DFT results

compound & space group & method & bulk elastic modulus [GPa] \\
\hline
Hf$_2$WIn & P4/mmm, tetragonal & HISS & 145 \\
AuTe2S & Cm & PBEsol & 41 \\
Ba$_2$CdSb$_2$ & Cmc2$_1$, orthorhombic & PBEsol & 33 \\
Sr$_2$Sc & R-3m, rhombohedral & PBEsol & 18 \\
LuAt$_3$ & Cmcm, orthorhombic & PET-MAD-S 1.6+D3(BJ) (machine-learned potential) & 17 \\
IrCu & P4mm, tetragonal & PET-OMat-S (machine-learned potential) & 213 \\
Ge$_4$SSe$_2$Te & R3m, rhombohedral & PET-MAD-S 1.6 (machine-learned potential) & 32 \\
Ti$_2$V$_3$Ni & R-3m, rhombohedral & PBEsol & 175 \\